Calculated properties

- Pt (Fm-3m), P trapped at a vacancy: RPBE on rescaled r2SCAN geometries (remark: not checked against measurements; run without spin, though r2SCAN would give the crystal moments) log10 of the vacancy concentration per host atom required to trap 50% of the P at 100 °C -15.4, log10 of the vacancy concentration per host atom required to trap 50% of the P at 400 °C -9.3, log10 of the vacancy concentration per host atom required to trap 50% of the P at 800 °C -6.5
- Ta2N (ditantalum nitride) (P-31m), P at a vacancy trap on the Ta sublattice: r2SCAN+rVV10 on rescaled r2SCAN geometries (remark: not checked against measurements; the lowest interstitial has a host atom off its site, which may take a high barrier to reach; in the undisturbed crystal it would dissolve less, bind to vacancies more strongly and perhaps move faster) log10 of the vacancy concentration per host atom required to trap 50% of the P at 100 °C -33.9, log10 of the vacancy concentration per host atom required to trap 50% of the P at 400 °C -19.0, log10 of the vacancy concentration per host atom required to trap 50% of the P at 800 °C -12.1